Simulation summary

When CrGe (P213) (+1.5% biaxial strain in the (001) plane) is calculated with rev-vdW-DF2, the net magnetization is 0.51 μB/atom.
We ran r²SCAN+rVV10 on rhombohedral BiFeO3 (R3c) (-2% biaxial strain in the (10-10) plane) and found that its net magnetization is 0.00 μB/atom. Experimentally, BiFeO3 (perovskite) has a saturation moment per atom of 0.01 μB (in a saturating field, 5 K, weak ferromagnetism of canted antiferromagnet, epitaxial film, SQUID magnetometry).
When RhCo4 (I4/m) (+2% isotropic strain within the (001) plane) is calculated with DFT-r2SCAN, the net magnetization is 1.72 μB/atom.
When Ti2Co2Ag (Immm) is calculated with r²SCAN+rVV10, the net magnetization is 0.13 μB/atom.
We ran r²SCAN+rVV10 on FeCo2MnN (P4/mmm) and found that its net magnetization is 1.88 μB/atom.
When RuCrZrV (P4mm) is calculated with LAK (remark: doubtful), the net magnetization is 0.17 μB/atom.
When Pt8Mn (I4/mmm) ([100], [001] shear strain component = +2.25%) is calculated with DFT-r2SCAN, the net magnetization is 0.59 μB/atom.
When FeAs2O (Pmc2_1) is calculated with SOGGA, the net magnetization is 0.00 μB/atom.
We ran DFT-HSE06 on NiPt2W (I-4m2) (at the lattice parameters of TaPt2Ni) and found that its net magnetization is 0.22 μB/atom.
We ran DFT-PBEsol on Mg5Gd (P2/m) and found that its net magnetization is 1.26 μB/atom.
We ran DFT-HSE06 on NiCN2 (P-6m2) and found that its net magnetization is 0.00 μB/atom.
When VKF2Cl2 (P4/mmm) is calculated with DFT-HSE06, the net magnetization is 0.33 μB/atom.